| Crystal | Space group | Theory | Volume-specific absorption cross-section σ<sub>abs</sub>/V of a small sphere in H₂O (400–700 nm) [μm²/μm³] | Volume-specific absorption cross-section σ<sub>abs</sub>/V of a small sphere in H₂O (700–1350 nm) [μm²/μm³] |
|---|---|---|---|---|
| SrLaIn2 | P4/mmm | r²SCAN | 21 | 5.6 |
| Ho2Ni2In | Cmmm | r²SCAN | 19 | 5.8 |
| Ni<sub>2</sub>GaP | P2<sub>1</sub>/c, No. 14 | r²SCAN | 15 | 5.5 |
| Ba<sub>2</sub>Au<sub>4</sub>Ga<sub>3</sub>Al | P-4m2, No. 115 | r²SCAN | 23 | 5.2 |
| YCo<sub>2</sub>Zn<sub>5</sub> | Immm, No. 71 | r²SCAN | 17 | 3.3 |
| Ca2LaY | P4mm | r²SCAN | 33 | 5.7 |
| half-Heusler YbPdSb | - | r²SCAN | 8.0 | 14 |
| La4PTe3 | I4/mmm | r2SCAN+rVV10 | 11 | 24 |
| Pd<sub>8</sub>ZnBi<sub>2</sub> | C2/m, No. 12 | r²SCAN | 17 | 4.6 |
| LaMg<sub>2</sub>Ag<sub>3</sub> | P4/mmm, No. 123 | r²SCAN | 20 | 3.7 |
| Pd2AuZn9 | P4/mmm | r²SCAN | 18 | 2.5 |
| ZrPdAl2 | Pnma | r²SCAN | 14 | 3.4 |